DFT results

Experiment gives unstrained KTaO3 (perovskite, Pm-3m) an electron mass of 0.8 m_e (density-of-states, Seebeck coefficient). When perovskite KTaO3 ((001) in-plane biaxial strain of -1%) is calculated with DFT-PBEsol, the CBM effective mass is 0.38 m₀.

We ran DFT (LDA) on Ge3 Si2 Sn1 (#119) (remark: doubtful: the gap is so narrow that the bands may be inverted) and found that its CBM effective mass is 0.28 m₀.

We ran DFT-PBEsol on a free-standing 2D crystal of O1 Pb1 (both in-plane lattice constants changed by +0.5%) and found that its CBM effective mass is 0.38 m₀.

When Cl2 K1 Tl1 (#164) (with the lattice vectors of KTlBr2) is calculated with DFT (r2SCAN), the CBM effective mass is 0.50 m₀.

We ran DFT (LDA) on Mg1 O6 Sn5 (#99) and found that its CBM effective mass is 0.35 m₀.

When ScIn2AlO6 (R3) is calculated with DFT-PBEsol, the CBM effective mass is 0.30 m₀.

When SiTe2 (I-42d) is calculated with GLLB-SC, the CBM effective mass is 0.39 m₀.

When Pb2 S1 Se1 (#25) is calculated with DFT (LDA), the CBM effective mass is 0.11 m₀.

We ran GLLB-SC on B6 N5 P1 (#146) ((0001) in-plane biaxial strain of -2.4%) and found that its CBM effective mass is 0.42 m₀.

When K1 Li1 Nb2 O6 (#146) is calculated with DFT-PBEsol, the CBM effective mass is 1.02 m₀.

When O4 Te1 Ti1 (#65) is calculated with DFT-PBEsol, the CBM effective mass is 0.38 m₀.

We ran PBE+D3 on KLaSn2O6 (P4/mmm) and found that its CBM effective mass is 0.17 m₀.